Crystal	Symmetry	System	Functional	DOS near EF (about ±0.2 eV) [states/eV per atom]
TaWCo4	P63mc	(10-10) surface, 8.1 Å film	r2SCAN+rVV10	1.331